Calculated properties

IrGe<sub>2</sub> [No. 64] by r2SCAN => B<sub>0</sub> 168 GPa
RbSb [No. 19] by r2SCAN+rVV10 => B<sub>0</sub> 15 GPa
BaTaO<sub>3</sub> [No. 221] by r2SCAN => B<sub>0</sub> 196 GPa
Na<sub>2</sub>YF<sub>5</sub> [No. 63] by r2SCAN => B<sub>0</sub> 51 GPa
KPb<sub>5</sub>AlO<sub>12</sub> [No. 12] by r2SCAN => B<sub>0</sub> 75 GPa
Al<sub>17</sub>P<sub>18</sub>H<sub>3</sub> [No. 8] by r2SCAN => B<sub>0</sub> 80 GPa
Na<sub>7</sub>GdBe<sub>8</sub>GaO<sub>4</sub>(AsO<sub>4</sub>)<sub>7</sub> [No. 5] by r2SCAN => B<sub>0</sub> 66 GPa
La<sub>2</sub>SiC [No. 11] by r2SCAN => B<sub>0</sub> 52 GPa
ScTi<sub>9</sub>N<sub>9</sub> [No. 2] by r2SCAN => B<sub>0</sub> 259 GPa
AlGaBe3Si6O18 [P-31c, No. 163] by r2SCAN => B<sub>0</sub> 183 GPa
Sr<sub>2</sub>NiPdB<sub>2</sub>N<sub>2</sub> [No. 115] by PBEsol => B<sub>0</sub> 118 GPa
CdHfO<sub>3</sub> [No. 161] by r2SCAN => B<sub>0</sub> 187 GPa
La<sub>10</sub>Al<sub>2</sub>N<sub>5</sub> [No. 123] by PBEsol => B<sub>0</sub> 78 GPa
CaNiGe<sub>2</sub> [No. 63] by r2SCAN => B<sub>0</sub> 85 GPa
Sc<sub>5</sub>GeTe<sub>4</sub> [No. 87] by r2SCAN+rVV10 => B<sub>0</sub> 69 GPa
SiSe [No. 14] by r2SCAN+rVV10 => B<sub>0</sub> 28 GPa